First-principles data

formula	space group	case	method	remark	result
NbS6Sn2	R-3	neutral Li interstitial, 36-atom cell	HSE06+D3(BJ)	-	DOS near E_F (about ±0.4 eV) 0.203 states/eV per atom
CuMoO4-III	-	Ge-on-O substitution (next to 2 Cu and 1 Mo), 1 in 16	PBEsol+U	not the ground state	DOS near E_F (about ±0.4 eV) 0.066 states/eV per atom; net spin magnetization integrated over the cell 0.000 μB; max. atomic spin moment m_s 0.001 μB
Cd2N27Sc25	Immm	close pair	r2SCAN	-	DOS near E_F (about ±0.4 eV) 0.207 states/eV per atom; defect pairing energy (negative when pairing is favourable) 0.066 eV
As8IrPd3	R-3	Si-on-As substitution (next to 1 As and 3 Pd), 1 in 16	HISS	-	DOS near E_F (about ±0.4 eV) 0.271 states/eV per atom
Au3GaMg4	P4/mmm	neutral Ga vacancy, 32-atom cell	rMS-RPBEl	-	DOS near E_F (about ±0.4 eV) 0.270 states/eV per atom
PPd6Sn2	P31m	neutral Pd vacancy (10-fold site), 27-atom cell	N12	-	DOS near E_F (about ±0.4 eV) 0.307 states/eV per atom
CoInMn2	F-43m	Pb-on-In substitution, 1 in 8	r2SCAN	doubtful	DOS near E_F (about ±0.4 eV) 0.453 states/eV per atom; spin polarization near E_F 16.58 %; net spin magnetization integrated over the cell 14.53 μB; max. atomic spin moment m_s 3.897 μB
gamma-TiAl	P4/mmm	Cr substituting for Ti, 1 in 16	PBEsol	-	DOS near E_F (about ±0.4 eV) 0.871 states/eV per atom
CoPd7	C2/m	Fe-on-Co substitution, 1 in 4	r2SCAN	-	DOS near E_F (about ±0.4 eV) 0.988 states/eV per atom; spin polarization near E_F -35.14 %; net spin magnetization integrated over the cell 20.09 μB; max. atomic spin moment m_s 3.603 μB
Ge8Si3Sn3	P1	In-on-Si substitution (next to 4 Ge), 1 in 6	r2SCAN+SOC	-	DOS near E_F (about ±0.4 eV) 0.111 states/eV per atom
GaGeMn	P4/nmm	In-on-Ga substitution, 1 in 8	r2SCAN	-	DOS near E_F (about ±0.4 eV) 0.433 states/eV per atom; spin polarization near E_F -26.64 %; net spin magnetization integrated over the cell 26.3 μB; max. atomic spin moment m_s 3.507 μB
Ge2Ni2PdTi	P4mm	As-on-Ge substitution (next to 4 Ni, 4 Pd and 1 Ti), 1 in 8	r2SCAN	-	DOS near E_F (about ±0.4 eV) 0.643 states/eV per atom; spin polarization near E_F -16.83 %; net spin magnetization integrated over the cell 6.361 μB; max. atomic spin moment m_s 0.766 μB
Ge2NiYZn	I-4m2	Hf-on-Y substitution, 1 in 5	optB88-vdW	-	DOS near E_F (about ±0.4 eV) 0.257 states/eV per atom
Sc2Pd2Pb	P4/mbm	-	r2SCAN+SOC	-	DOS near E_F (about ±0.4 eV) 0.527 states/eV per atom
CrIn2Se4	Imma	neutral Cr antisite on the In site (6-fold site), 28-atom cell	HSE06	-	DOS near E_F (about ±0.4 eV) 0.160 states/eV per atom; spin polarization near E_F 62.08 %; net spin magnetization integrated over the cell 18.68 μB; max. atomic spin moment m_s 3.606 μB
Ca2Ag7Al3	P2/m	neutral Ag-on-Al antisite (next to 7 Ag and 1 Al), 24-atom cell	LDA	-	DOS near E_F (about ±0.4 eV) 0.406 states/eV per atom